We ran HISS on a neutral Ni-on-Pd antisite defect in ScPdNi4 (F-43m, No. 216) (supercell size: 24 atoms) and found that its density of states within about 0.4 eV of the Fermi level is 0.618 states/eV per atom.

We ran HISS on Zn substituting for Pd in PdCu2Sn2 (P-6m2) (1 in 6) and found that its density of states within about 0.4 eV of the Fermi level is 0.261 states/eV per atom.

We ran DFT (PBEsol) on Cu incorporated on the Pd sublattice (site 4 of 4) in YTi2Pd9 (P4/mmm, No. 123) (substitution level 1/18) and found that its density of states within about 0.4 eV of the Fermi level is 0.258 states/eV per atom.

We ran DFT (PBEsol) on a neutral Nb-site vacancy in HfNbMo2N4 (P3m1, No. 156) (supercell size: 32 atoms) and found that its density of states within about 0.4 eV of the Fermi level is 0.455 states/eV per atom.

We ran HISS on Sn5Te7 (P-3m1) and found that its density of states within about 0.4 eV of the Fermi level is 0.423 states/eV per atom.

We ran SCAN+rVV10 on La substituting for Y in YPd5Te (P4/mmm) (1 in 4) and found that its density of states within about 0.4 eV of the Fermi level is 0.348 states/eV per atom.

We ran DFT (PBEsol) on cubic Laves phase YbFe2 (Fd-3m) and found that its density of states within about 0.4 eV of the Fermi level is 3.727 states/eV per atom, its spin polarisation near the Fermi level is -32.32 % and its largest spin moment on one atom is 1.546 μB.

When a neutral S vacancy in Y2TeS (P63/mmc) (32-atom cell) is calculated with hybrid DFT (HSE06), the density of states within about 0.4 eV of the Fermi level is 0.358 states/eV per atom.

When Pt incorporated on the Os sublattice in NpOs2Si2 (I4/mmm, No. 139) (substitution level 1/10) is calculated with DFT (r2SCAN), the density of states within about 0.4 eV of the Fermi level is 0.570 states/eV per atom, the spin polarisation near the Fermi level is 23.45 %, the net spin moment of the cell is 18.7 μB and the largest spin moment on one atom is 3.590 μB.

When CoAl4 (I4/mmm, No. 139) is calculated with DFT (PBEsol), the density of states within about 0.4 eV of the Fermi level is 0.437 states/eV per atom.

We ran r2SCAN+SOC on Al incorporated on the Zn sublattice (next to 4 Au, 4 Ir and 6 Zn) in Ir2AuZn3 (P4/mmm, No. 123) (substitution level 1/12) (remark: doubtful) and found that its density of states within about 0.4 eV of the Fermi level is 0.279 states/eV per atom.

When Ti3TaCoAl5 (P4mm, No. 99) is calculated with optPBE-vdW, the density of states within about 0.4 eV of the Fermi level is 0.707 states/eV per atom.

We ran DFT (PBEsol) on Ca3Pd4Al4 (I-42m, No. 121) and found that its density of states within about 0.4 eV of the Fermi level is 0.480 states/eV per atom.

When a neutral Al-on-Pd antisite defect (next to 1 Al, 6 Pd and 7 Sc) in Sc2Pd3Al (P-3m1, No. 164) (supercell size: 48 atoms) is calculated with vdW-DF3-opt2, the density of states within about 0.4 eV of the Fermi level is 0.557 states/eV per atom.

When MgYAu2 (Fm-3m, No. 225) is calculated with r2SCAN+SOC, the density of states within about 0.4 eV of the Fermi level is 0.470 states/eV per atom.

When a neutral Bi-site vacancy in Sc8Bi3AsTe4 (R-3m, No. 166) (supercell size: 32 atoms) is calculated with r2SCAN+SOC, the density of states within about 0.4 eV of the Fermi level is 0.610 states/eV per atom.

We ran r2SCAN+SOC on a neutral Sr-site vacancy (12-fold site) in Sr3La3Si4 (C2, No. 5) (supercell size: 30 atoms) and found that its density of states within about 0.4 eV of the Fermi level is 0.677 states/eV per atom.

We ran SG4 on Pd3Ge (Pnma, No. 62) and found that its density of states within about 0.4 eV of the Fermi level is 0.309 states/eV per atom.

When a neutral W-on-Fe antisite defect in V2WFe (Fm-3m, No. 225) (supercell size: 32 atoms) is calculated with BEEF-vdW (remark: doubtful: the average over energy may be far from the value at the Fermi level itself, and can even change the other way), the density of states within about 0.4 eV of the Fermi level is 0.777 states/eV per atom.

When Sb substituting for V in D022 VPt3 (I4/mmm) (1 in 8) is calculated with DFT (r2SCAN) (remark: doubtful), the density of states within about 0.4 eV of the Fermi level is 0.831 states/eV per atom, the spin polarisation near the Fermi level is 24.48 %, the net spin moment of the cell is 6.01 μB and the largest spin moment on one atom is 1.545 μB.

We ran DFT (r2SCAN) on Sb incorporated on the Mn sublattice in full-Heusler MnCo2Al (substitution level 1/8) and found that its density of states within about 0.4 eV of the Fermi level is 0.640 states/eV per atom, its spin polarisation near the Fermi level is 26.37 %, its net spin moment of the cell is 31.05 μB and its largest spin moment on one atom is 3.045 μB.

When Ta incorporated on the Ca sublattice in CaLaCo4 (F-43m, No. 216) (substitution level 1/4) is calculated with DFT (PBEsol), the density of states within about 0.4 eV of the Fermi level is 1.354 states/eV per atom, the spin polarisation near the Fermi level is -37.65 %, the net spin moment of the cell is 8.059 μB and the largest spin moment on one atom is 0.756 μB.

We ran AM05 on Mg4RhCu3 (P4/mmm) and found that its density of states within about 0.4 eV of the Fermi level is 0.397 states/eV per atom.

When P incorporated on the N sublattice in Ti4WC4N (R-3m, No. 166) (substitution level 1/4) is calculated with DFT (r2SCAN), the density of states within about 0.4 eV of the Fermi level is 0.316 states/eV per atom.

We ran DFT (PBEsol) on a neutral C-site vacancy in HfRu3C (Pm-3m, No. 221) (supercell size: 40 atoms) and found that its density of states within about 0.4 eV of the Fermi level is 0.457 states/eV per atom.

When Pt3AgO6 (Cmmm) is calculated with OFR2 (remark: doubtful), the density of states within about 0.4 eV of the Fermi level is 0.380 states/eV per atom.

When Cu incorporated on the Mg sublattice in MgZrRuRh (P4mm, No. 99) (substitution level 1/8) is calculated with r2SCAN+rVV10, the density of states within about 0.4 eV of the Fermi level is 0.485 states/eV per atom.

When Au incorporated on the Sn sublattice in Cu3Sn (P63/mmc, No. 194) (16.7% Au doping) is calculated with hybrid DFT (HSE06), the density of states within about 0.4 eV of the Fermi level is 0.229 states/eV per atom.

When Sc2SbTe (R-3m, No. 166) is calculated with optB86b-vdW, the density of states within about 0.4 eV of the Fermi level is 0.561 states/eV per atom.

We ran SG4 on Al incorporated on the Zn sublattice (next to 2 Ga and 1 Zn) in Ba3Zn4Ga2 (C2/m, No. 12) (substitution level 1/12) (remark: doubtful: the cells may differ in a second way, such as a distortion that only some of them made, so their differences needn't come from the stated change) and found that its density of states within about 0.4 eV of the Fermi level is 0.906 states/eV per atom.

We ran DFT (r2SCAN) on a neutral Ga vacancy in YPt4GaAl2 (R-3m) (32-atom cell) and found that its density of states within about 0.4 eV of the Fermi level is 0.315 states/eV per atom.

We ran DFT (PBEsol) on Mn incorporated on the Nb sublattice (12-fold site) in Nb3B2 (P4/mbm, No. 127) (8.33% Mn doping) and found that its density of states within about 0.4 eV of the Fermi level is 0.360 states/eV per atom.